Simulation summary

Compound	Symmetry	Method	ω_p [eV]	v_F,rms [×10⁵ m/s]	Product of resistivity and mean free path [×10⁻¹⁶ Ω m²]	Lowest free-carrier plasma energy [eV]	max. plasma freq. [eV]	Resistivity × MFP along the best axis [×10⁻¹⁶ Ω m²]
Al5Si	Cm	r²SCAN	10.71	13.4	5.99	10.24	11.17	5.60